Simulation summary

MgSeO4 (Pnma), N_O, 4c lattice site at (0.12, 0.25, 0.79) in reduced coordinates
functional: r²SCAN with HSE06 band edges
transition level above valence band (0/-1): 2.71 eV
transition level below conduction band (0/-1): 2.91 eV

chalcopyrite In0.5Al0.5As, As_i
functional: r²SCAN+rVV10 with HSE06 band edges
remark: further charges may be stable
unpaired electrons (charge +3): 0.00
unpaired electrons (charge +1): 0.00
unpaired electrons (charge 0): 1
unpaired electrons (charge -1): 0.00